Computed values

With r²SCAN, we obtain for Ti2Zn5Sn (Pbam) a Fermi-level DOS projected onto Ti 3d orbitals (per eV per Ti atom) of 1.24, a Fermi-level DOS projected onto Zn 3d orbitals (per eV per Zn atom) of 0.010, a Fermi-level DOS projected onto Sn 5s orbitals (per eV per Sn atom) of 0.004 and a Fermi-level DOS projected onto Sn 5p orbitals (per eV per Sn atom) of 0.11. With r2SCAN+rVV10, we obtain for monoclinic Rb3YNp2Te6 (#12) a largest local spin moment inside an integration sphere of 3.85 μB. Calculations on hexagonal LiBeSb (#186) with r2SCAN shifted to the HSE06 gap yield a static index of refraction (electronic only) of 3.36, an electronic dielectric constant of 11.3, a 589 nm refractive index of 3.92, a Δn(λ → ∞) of 0.092, a double refraction for 589 nm light of 0.224 and a threshold energy for direct absorption of 1 per micrometer of 1.90 eV. Calculations on hexagonal LaPt2B (#180) with r²SCAN yield an unsigned quadrupole coupling constant (QCC) of B of 0.839 MHz and a highest B NQR frequency of 0.455 MHz. With r²SCAN, we obtain for trigonal Sc2MgAg3 (#164) a reflectance at a wavelength of 450 nm of 43 %, a reflectance at a wavelength of 550 nm of 44 %, a reflectance at a wavelength of 633 nm of 52 % and a reflectance at a wavelength of 650 nm of 55 %. With r²SCAN, we obtain for orthorhombic V2PdPt (#65) a nearest-neighbour bond length d(Pd–Pt) of 2.71 Å and a shortest V–V bond length of 2.71 Å. Calculations on tetragonal Zr4Co (#87) with r²SCAN yield a μ_0M_s of 0.15 T and a spin polarization at EF of 7 %. With r²SCAN, we obtain for CaCu9Sn2 (P4/mbm) a shortest Cu–Cu bond length of 2.40 Å, a nearest-neighbour bond length d(Cu–Sn) of 2.66 Å and a nearest-neighbour bond length d(Ca–Cu) of 3.09 Å.